DFT results

* antiperovskite Ca$_3$NBi: DFT (PBEsol) shear modulus (Hill average) 50.86 GPa, Young's modulus (Hill average) 118.6 GPa, elastic constant C11 125.9 GPa, elastic constant C12 25.64 GPa, elastic constant C44 51.35 GPa, Poisson's ratio (Hill average) 0.166
* Mg1 O2 Sr1 (P4/mmm): rigid-ion Morse (force field) shear modulus (Hill average) 54.96 GPa, Young's modulus (Hill average) 138.3 GPa, elastic constant C11 164.8 GPa, elastic constant C12 78.62 GPa, elastic constant C13 43.11 GPa, elastic constant C33 200.5 GPa
* Be1 Cd2 S3 (I$\bar{4}$m2): PET-OMAD-S (machine-learned potential) shear modulus (Hill average) 24.82 GPa, Young's modulus (Hill average) 66.54 GPa, elastic constant C11 104.7 GPa, elastic constant C12 36.90 GPa, elastic constant C13 60.36 GPa, elastic constant C33 105.5 GPa
* ordered Cd$_{0.25}$Hg$_{0.75}$Se$_{0.5}$Te$_{0.5}$ (Cmm2): DFT (PBEsol) shear modulus (Hill average) 13.59 GPa, Young's modulus (Hill average) 37.09 GPa, Poisson's ratio (Hill average) 0.365, longitudinal speed of sound in a polycrystal 2.929 km/s, transverse speed of sound in a polycrystal 1.352 km/s, elastic Debye temperature 143.6 K
* Al1 Ba2 Nb1 O6 (P4/mmm): MACE-MPA-0 (machine-learned potential) shear modulus (Hill average) 92.07 GPa, Young's modulus (Hill average) 227.7 GPa, Poisson's ratio (Hill average) 0.236, longitudinal speed of sound in a polycrystal 6.628 km/s, transverse speed of sound in a polycrystal 3.894 km/s, elastic Debye temperature 540.8 K
* PdO2 (P-3m1): PET-MAD-S 1.6+D3(BJ) (machine-learned potential) shear modulus (Hill average) 45.78 GPa, Young's modulus (Hill average) 113.8 GPa, elastic constant C11 302.8 GPa, elastic constant C12 95.43 GPa, elastic constant C13 42.37 GPa, elastic constant C33 36.54 GPa
* P2 Sc1 Ti2 Zr1 (I4mm): PET-MAD-S 1.6 (machine-learned potential) shear modulus (Hill average) 74.79 GPa, Young's modulus (Hill average) 186.8 GPa, elastic constant C11 189.2 GPa, elastic constant C12 96.49 GPa, elastic constant C13 74.32 GPa, elastic constant C33 247.6 GPa
* Au3Cu2In (P-6m2): PET-OMat-S (machine-learned potential) shear modulus (Hill average) 18.27 GPa, Young's modulus (Hill average) 51.81 GPa, elastic constant C11 111.3 GPa, elastic constant C12 93.50 GPa, elastic constant C13 101.9 GPa, elastic constant C33 155.1 GPa
* Au1 Cs1 O8 Se2 (P$\bar{1}$): MACE-MPA-0+D3(BJ) (machine-learned potential) shear modulus (Hill average) 8.12 GPa, Young's modulus (Hill average) 21.17 GPa, Poisson's ratio (Hill average) 0.304, longitudinal speed of sound in a polycrystal 2.502 km/s, transverse speed of sound in a polycrystal 1.328 km/s, elastic Debye temperature 167.0 K
* Al3 As2 N1 (Cmc2$_1$): PET-OMat-S+D3(BJ) (machine-learned potential) shear modulus (Hill average) 50.34 GPa, Young's modulus (Hill average) 129.6 GPa, highest zone-centre vibration of the computed cell 621.5 cm⁻¹, energy of mixing from AlN and AlAs in the P63mc structure 117.8 meV/atom, Poisson's ratio (Hill average) 0.288, longitudinal speed of sound in a polycrystal 6.600 km/s
* Ba1 Si1 Sr1 (P4$_2$/mmc): PET-OMat-S (machine-learned potential) shear modulus (Hill average) 12.01 GPa, Young's modulus (Hill average) 30.86 GPa, elastic constant C11 40.40 GPa, elastic constant C12 23.22 GPa, elastic constant C13 8.05 GPa, elastic constant C33 55.19 GPa
* Ag5 Nb1 (P4/mmm): MACE-MPA-0 (machine-learned potential) shear modulus (Hill average) 23.03 GPa, Young's modulus (Hill average) 63.94 GPa, elastic constant C11 159.8 GPa, elastic constant C12 54.33 GPa, elastic constant C13 78.35 GPa, elastic constant C33 119.0 GPa
* TaMo2AlB8 (P6/mmm): PET-OMAD-S (machine-learned potential) shear modulus (Hill average) 148.6 GPa, Young's modulus (Hill average) 367.3 GPa, elastic constant C11 536.5 GPa, elastic constant C12 48.50 GPa, elastic constant C13 123.5 GPa, elastic constant C33 425.1 GPa
* Pd1 Ru7 Si4 (I$\bar{4}$2m): PET-OMat-S (machine-learned potential) shear modulus (Hill average) 39.84 GPa, Young's modulus (Hill average) 112.4 GPa, elastic constant C11 318.8 GPa, elastic constant C12 157.1 GPa, elastic constant C13 154.2 GPa, elastic constant C33 321.9 GPa
* ordered Cd$_{0.2}$Zn$_{0.8}$Te (Imm2): PET-OMAD-S (machine-learned potential) shear modulus (Hill average) 20.79 GPa, Young's modulus (Hill average) 54.26 GPa, Poisson's ratio (Hill average) 0.305, longitudinal speed of sound in a polycrystal 3.586 km/s, transverse speed of sound in a polycrystal 1.899 km/s, elastic Debye temperature 205.3 K
* Ga1 La2 Rh1 (Amm2): SevenNet-l3i5 (machine-learned potential) (remark: doubtful: it relaxed to a cell whose proportions differ from the given one's by over 8%) shear modulus (Hill average) 14.62 GPa, Young's modulus (Hill average) 40.83 GPa, Poisson's ratio (Hill average) 0.396, longitudinal speed of sound in a polycrystal 3.429 km/s, transverse speed of sound in a polycrystal 1.423 km/s, elastic Debye temperature 162.0 K